Simulation summary

calcium copper tungsten oxide Ca2CuWO6 (P2_1/c, No. 14); r²SCAN+U; nearest neighbours (W–O) 1.91 Å; nearest neighbours (Cu–O) 1.93 Å; nearest neighbours (Ca–O) 2.32 Å